Calculated properties

Calculations on the Ti-Ag-Zn compound Ti4AgZn (P4/mmm, no. 123) with DFT-LDA (remark: doubtful: it includes the strain energy of another functional's geometry) yield a formation enthalpy of -0.11 eV/atom. With r²SCAN, we obtain for CdAl4As4S (R3m, no. 160) ((0001) in-plane biaxial strain of +0.75%) a lowest zone-center optical phonon frequency (negative if imaginary) of 42.15 cm⁻¹, a Tr(κL)/3 at 300 K of 19.92 W/(m·K), a κL perpendicular to c at 300 K of 25.92 W/(m·K) and a Tr(κL)/3 at 300 K with zero isotopic mass variance of 20.17 W/(m·K). Calculations on ordered Mg0.5Cd0.5Se (P-4m2, no. 115) with HISS yield a calculated smallest direct gap of 2.748 eV. Calculations on Y2IrPdC (yttrium iridium palladium carbide) (P4/mmm, no. 123) with PET-OMat-S (machine-learned potential) (remark: without LO-TO splitting) yield a highest-frequency Γ mode without LO–TO splitting of 882 cm⁻¹. With Hartree-Fock, we obtain for YCuOS (P4/nmm) (at 5 GPa) (remark: without LO-TO splitting) a highest-frequency Γ mode without LO–TO splitting of 584 cm⁻¹. Calculations on CuPS3 (P42/mnm) (at 2 GPa) with r2SCAN+D4 yield a mean atomic volume of 19.3 A^3/atom. With GGA-PBEsol, we obtain for Rb3TeF (Pm-3m, no. 221) ((001) in-plane biaxial strain of +3%) a strain energy of 7.119 meV/atom and a mean in-plane stress σ∥ (positive = tensile) of 1.178 GPa. With DFT-LDA, we obtain for the Mg-Co-Al compound MgCo2Al3 (P4/mmm, no. 123) (lattice parameters set to MgRu2Al3 values) a calculated energy gap of 0.00 eV.